Task: estimate the PBEsol result for a (100) film of ZrPd2Zn2 (about 11 Å thick (on the ordered crystal's own axes), with Au for the outermost Pd).
Answer: ⟨dNN⟩ 2.629 Å, out-of-plane distance between the outermost atoms 9.844 Å and distance from a substituted site to the nearest host atom in the film 2.677 Å

Q: What does r2SCAN+rVV10 give for S_Pb⁰ (site 1 of 2) in Pb₃SnS₄ [Amm2, orthorhombic] (calculated in a cell of 24 atoms)?
A: The cell spin magnetic moment is 1.998 μ_B and the max. atomic spin moment ms is 0.623 μ_B.

Task: estimate the r2SCAN result for the (010) surface of TeO2 [Fdd2] (10.6 Å film).
Answer: IP 6.11 eV

Q: What does WC give for the Pb₄SnS₅ (100) surface [C2/m, monoclinic] (12.0-Å-thick slab)?
A: The IP is 4.60 eV.